Computed values

Within r2SCAN+rVV10, an N atom (bonded to 2 N, and to Ti of the surface) of intact adsorbed benzotriazole on hydroxylated anatase TiO₂(001) at a terminal OH coverage of 4.7 nm⁻² (coverage 0.78 per nm²) (remark: the real surface's full reconstruction is left out) is found to have a shortest bond length N-N of 1.30 Å, a longest bond length N-N of 1.34 Å, a bond length N-Ti (to the surface) of 2.35 Å and a height above the adsorbate-free surface's top heavy atom of 0.6 Å. Within HSE06 hybrid DFT, a Be dopant on a Zr site (Be_Zr) in hafnium zirconate [#65] (with the pure elements as reservoirs) (remark: a hybrid suits this metal reservoir poorly; not checked against measurements) is found to have a formation energy with Fermi level in mid gap of 5.79 eV, a most stable charge with Fermi level in mid gap of -2 e, a formation energy with Fermi level at valence band top (charge +3) of 5.36 eV, a formation energy with Fermi level at valence band top (charge +2) of 6.16 eV and a formation energy with Fermi level at valence band top (charge -2) of 11.14 eV. the first transition state in the aqueous cleavage of the Si-O bond of Si(CH3)2F-OSiH3 (a cluster model of a low-k organosilicate) by water (helped by H3PO4) (3 further explicit waters, etchant at 1 mol/L, associative path; at this point: Si-O forms) was studied in B3LYP-D4/C-PCM, where its Si-O distance (bond to the leaving group) equals 1.690 Å, its magnitude of the imaginary frequency equals 50 cm-1, its Si-O distance (forming bond) equals 2.294 Å and its angle between the forming bond and the bond to the leaving group equals 84 degrees. The band of the Si-H stretch of SiH bonded to three Si (4 modes per cell) at the reacting site after the step GeCl4(g) → GeCl3* + Cl* (at two bonded surface atoms (bare Si and bare Si)) on otherwise hydrogen-terminated Si(110) surface (1.3 nm² cell) was studied in r2SCAN+rVV10 (remark: the product may have lower forms), where its harmonic wavenumber (intensity-weighted mean) equals 2188 cm-1, its anharmonic wavenumber (Morse estimate) equals 2110 cm-1 and its harmonic wavenumber with D in place of H equals 1573 cm-1. Within ωB97M-V//ωB97X-D3(BJ), removal of a neutral CO fragment from Cr(CO)₅(NH₃)⁺ in vacuum to leave Cr(CO)₄(NH₃)⁺ (remark: not checked against measurements; far from the other functionals; the double hybrid and the other functionals disagree; a ground state's spin is unsure) is found to have a dissociation energy at 0 K of 1.00 eV. Within LAK on r2SCAN geometries, a Zn atom (bonded to 4 O; 3.38 Å from the defect) at interstitial H (charge -1; as a hydroxyl; nearest metals Zn at 2.5 Å, Zn at 2.7 Å, In at 2.8 Å, Zn at 2.8 Å and In at 3.1 Å) in amorphous In-Zn oxide (In:Zn = 1:2) (remark: such values missed their lab check; a learned potential made the glass; it may ionize in a larger cell; metals trap two of the electrons, and in HSE06 such forms are almost never as stable as charge +1; includes a lasting rearrangement of the glass) is found to have a quadrupole coupling C_Q of ⁶⁷Zn of 28.4 MHz. Within r2SCAN+rVV10, an unsupported (100) nanosheet comprising 6 cationic layers of orthorhombic Pca21-Hf₀.₅Zr₀.₅O₂ (polar axis c, Hf and Zr in alternate planes, 1×2 cell, bare, doped with 1 Zn for Hf and 1 O vacancy per 51 Å² cell, dopants in the middle layers) (remark: not checked against measurements; the doped film is only metastable) is found to have a mean effective coordination number of Zn of 3.7, a mean bond length of Zn of 1.947 Å, a mean Bader charge of Zn of 1.32 e, a shortest distance from Zn to O vacancy of 2.38 Å and a mean change in the bond vectors far from the dopants of 0.13 Å. Within r2SCAN meta-GGA, Si diffusing by the vacancy mechanism in zirconium monocarbide [#225] (on Zr's site, paired with a vacancy of Zr, rich limits set by the pure elements or spontaneous vacancies, ignoring other compounds) (remark: this method missed its lab check; a lower path may be missing; diffusion in real samples may be far faster) is found to have an activation energy of diffusion with equilibrium vacancies (Zr-rich) of 9.19 eV and an activation energy of diffusion with equilibrium vacancies (C-rich) of 8.04 eV. Ti-doped antipolar orthorhombic Pbca HfO₂ with 12.5% of the cation sites occupied by Ti (clamped to the polar phase's (111) plane at +2% biaxial strain, in its own lowest orientation, one quasi-random Hf28Ti4O64 cell) was studied in r2SCAN meta-GGA (remark: not checked against measurements), where its calculated band gap (counting any defect levels) equals 3.20 eV. A Na–C defect pair (Naᵢ–C_Si) in α-quartz silicon dioxide [#154] (charge 0, spin 1/2, about C1 symmetry, nucleus: Si with 4 O at 1.61 to 1.62 Å, 2.9 Å from the atom with the most spin) was studied in DD-PBE0 on HSE06 geometries (remark: the isotropic part lacks core polarization), where its isotropic ²⁹Si hyperfine coupling a equals -45.0 MHz and its axial ²⁹Si hyperfine coupling b (A∥ = a + 2b) equals -3.54 MHz. Within r2SCAN+rVV10 on rev-vdW-DF2 geometries, an ordered monolayer of the amine C8H19N (R-NH2 → RNH2*, R = octyl) on bare Ti(0001) surface (5.39 molecules per nm², 2 per cell) (remark: not checked against measurements; r2SCAN+rVV10's magnetism here may be an artefact; without spin, though the layer may be magnetic) is found to have a reaction energy per molecule (from the uncoated surface and the gas, negative if favourable) of -1.63 eV. Within r2SCAN+rVV10, a free-standing (101) film of 4 cation layers cut from polar orthorhombic (Pca21) ZrO2 (polar axis c, with 1 × (F⁻ added on the positive face and O replaced by F on the negative face) per 37 Å² cell) (remark: not checked against measurements; the bare film is only metastable) is found to have an energy change from the bare film (per pair of charges put on the faces, taking up HF and giving off H2O, negative if favorable) of -3.484 eV and a change in ionisation energy from the bare film (from the bulk band edge, mean of both faces) of 1.17 eV. The In–vacancy pair (V_Ge–In_Ge) in diamond-cubic germanium [#227] (at the measured lattice, charge 0, spin 1/2, about C2h symmetry, nucleus: In with 6 Ge at 2.87 to 2.90 Å, part of the defect, 2.87 Å from the atom with the most spin) was studied in DD-PBE0 on HSE06 geometries (remark: probably depends on the cell's size; sensitive to the k-mesh), where its net spin on the atom (in its Voronoi cell) equals 0.008 electrons. Within r2SCAN meta-GGA, an O atom (bonded to 2 Ga and 2 Zn; 2.14 Å from the defect) at interstitial H (charge +1; as a hydroxyl; nearest metals Zn at 2.4 Å, Zn at 2.4 Å, Zn at 2.4 Å, Zn at 2.7 Å and Ga at 2.7 Å) in amorphous Ga-Zn mixed oxide with a molar Ga-to-Zn ratio of 1:1 (remark: not checked against measurements; a learned potential made the glass; without the cell's charged background, about 0.2 eV higher per unit of positive charge; with the core hole its sign may differ) is found to have an initial-state O 1s binding-energy shift (relative to its element's mean in the defect-free film) of 0.01 eV and an initial-state O 1s binding-energy shift (relative to the same atom without the defect) of 0.00 eV. The reaction TiCl3* → TiCl2* + Cl* (further dissociation; following TiCl4 → TiCl3* + Cl*; the grafted Ti is bonded to two O of the surface) on clean monoclinic HfO₂(1̄11) (1.31 nm² cell) was studied in r2SCAN+rVV10 (remark: not checked against measurements), where its reaction energy equals -0.11 eV. Within RPBE//rev-vdW-DF2, adsorbed SiH₄ on tetragonal WSi₂(112) (Si termination, Si precoverage 7.2 nm⁻²) (1.24 nm² cell) (remark: the same calculation in rev-vdW-DF2 missed its lab check on clean surfaces) is found to have an adsorption energy (negative if bound) of 0.14 eV and a change in adsorption energy from the clean surface (positive if weaker) of 0.04 eV.